Calculated properties

r²SCAN+D3(BJ) predicts that triclinic AgSeO₃ (P-1) (remark: doubtful: it relaxed to a cell whose proportions differ from the given one's by over 8%) has a formation energy per atom of -0.47 eV/atom.